Compound  Case  Theory  Remark  ¹⁷O C_Q [MHz]
melt-quenched amorphous InGaZnO4 (quench rate 270 K/ps)  O atom (bonded to 2 In and 1 Ga; to 3 In and 1 Ga without the defect; 3.72 Å from the defect) at an O vacancy holding two H (charge +2; as one H on metal and a hydroxyl; the missing O was bonded to 1 In, 1 Ga and 2 Zn; nearest metals Ga at 1.8 Å, Zn at 2.1 Å, In at 2.3 Å, Zn at 2.5 Å and Zn at 3.3 Å)  LAK on r²SCAN geometries  such values missed their lab check; a learned potential made the glass  3.97